Simulation summary

With r²SCAN, we obtain for Cs$_{3}$F$_{2}$Br (space group No. 164) (-4.5% equibiaxial strain in (10$\bar{1}$0)) a calculated min. direct gap of 4.982 eV.

Calculations on SrCa$_{3}$Rh$_{6}$Zn$_{2}$ intermetallic (space group No. 160) with SG4 yield an electronic density of states near the Fermi level (within about 0.4 eV) of 0.890 states/eV per atom and a ΔE$_{mix}$ vs. R$\bar{3}$m Sr$_{2}$Rh$_{3}$Zn and R$\bar{3}$m Ca$_{2}$Rh$_{3}$Zn of 4.566 meV per atom.

Calculations on Hf$_{2}$Ta$_{2}$CN$_{3}$ (space group No. 156) with optB88-vdW yield a formation energy per atom of -1.4 eV atom⁻¹.

With r²SCAN, we obtain for Hf3VN4 (space group P-6m2) (on the lattice of Hf3NbN4) a ρ$_{ab}$ (phonon-limited, 300 K) of 185.2 μΩ-cm, a c-axis ρ$_{e}$-ph at 300 K of 80.99 μΩ-cm, a total EPC strength λ of 1.091 and an electron mean free path at 300 K of 1.572 nm.